We ran DFT (PBE) on monoclinic Lu2TaNbO8 (space group P2, No. 3) (biaxial ε∥ = +1.2%, (010) plane) and found that its hole mass (harmonic mean over directions) is 1.839 m_e and its mean in-plane stress, positive in tension is 3.517 GPa.

When In2YAlN4 (space group Fmm2) is calculated with DFT-LDA, the volume is 14.2 Å³ per atom.

We ran PBE+U on monoclinic K4NiCr2O6 (space group C2/m, No. 12) and found that its largest spin moment on one atom is 2.870 μB.

When rhombohedral LaNbC2 (space group R-3m, No. 166) is calculated with LDA+U, the density of states at the Fermi level is 0.262 states/eV per atom and the mean Fermi velocity is 4.395 10⁵ m/s.

We ran PET-OMAD-S (machine-learned potential) on Ti6InAlC2 (space group P4/mmm) and found that its energy of formation is -0.64 eV per atom.

We ran DFT (r2SCAN) on tetragonal Zr2FeBiTe2 (space group P-4m2, No. 115) (biaxial ε∥ = +3%, (001) plane) and found that its density of states within about 0.2 eV of the Fermi level is 0.452 states/eV per atom, its spin polarisation near the Fermi level is -28.16 % and its largest spin moment on one atom is 2.863 μB.

We ran DFT (r2SCAN) on tetragonal lithium selenoindate (LiInSe2) (space group P-4m2, No. 115) and found that its lowest optical phonon at the zone centre (negative if imaginary) is 62.46 cm⁻¹.

We ran AM05 on orthorhombic W3O8 (space group Cmmm, No. 65) (biaxial ε∥ = -1.5%, (001) plane) and found that its volume is 11.1 Å³ per atom.

We ran DFT-LDA on tetragonal Ge3STe2 (space group I4/mmm, No. 139) and found that its lowest optical phonon at the zone centre (negative if imaginary) is -132.9 cm⁻¹.

When hexagonal manganese monoselenide (MnSe) (space group P6_3/mmc, No. 194) is calculated with DFT (PBE) (remark: not the ground state), the net moment is 2.03 μB per atom.

When tetragonal molybdenum digermanide is calculated with PET-OMAD-S (machine-learned potential), the lowest optical phonon at the zone centre (negative if imaginary) is 187.1 cm⁻¹.

We ran DFT (PBEsol) on tetragonal TiNbC2 (space group P4/mmm, No. 123) (biaxial ε∥ = +1.5%, (001) plane) and found that its strain normal to the (001) plane is -0.602 %.